| compound | space group | system | functional | remark | result |
|---|---|---|---|---|---|
| monoclinic VPtSe2Te2 | P2/m | - | rev-vdW-DF2 | - | mean distance from the V site to its 6 nearest neighbours 2.598 Å |
| FeCo$_{2}$Ni | P$\bar{6}$m2 | - | SevenNet-l3i5 (machine-learned potential) | without LO-TO splitting | highest zone-center phonon frequency 322 cm⁻¹ |
| ordered W$_{0.5}$Mo$_{0.5}$Se$_{2}$ | - | isolated sheet | PET-MAD-S 1.6 (machine-learned potential) | - | lowest optical phonon at the zone centre (negative if imaginary) 101.5 cm⁻¹ |
| CsCaH$_{3}$ | Pm$\bar{3}$m | -1% isotropic strain within the (111) plane | CHGNet 0.3.0 (machine-learned potential) | - | energy relative to the unstrained cell 0.351 meV/atom; mean in-plane stress, positive in tension -0.360 GPa |